Calculated properties

ordered Nb0.5Ta0.5Mo2 (space group Cmmm, no. 65) was studied in DFT (r2SCAN), where its first-shell Mo bond distance (max.) equals 2.793 angstrom.
Within DFT (r2SCAN), MoGeO2 (space group C2/m) (-2% biaxial strain in the (010) plane) is found to have a first-shell Mo bond distance (max.) of 2.097 angstrom and a relative change in the (010) interplanar spacing of 1.239 %.
MoP2 (space group Cmc21, no. 36) was studied in DFT (r2SCAN), where its first-shell Mo bond distance (max.) equals 2.509 angstrom.
Within DFT (r2SCAN), Mo5Ta (space group Cmmm, no. 65) (-1% biaxial strain in the (001) plane) is found to have a first-shell Mo bond distance (max.) of 2.768 angstrom and a relative change in the (001) interplanar spacing of 0.864 %.
MoPt2 (space group Immm, no. 71) (+0.8% biaxial strain in the (100) plane) was studied in DFT (r2SCAN), where its first-shell Mo bond distance (max.) equals 2.820 angstrom and its relative change in the (100) interplanar spacing equals -0.569 %.